Calculated properties

Q: What does HSE06@PBE give for a freestanding sheet of gallium telluride (GaTe) (in the GaSe lattice)?
A: The electron affinity is 3.41 eV.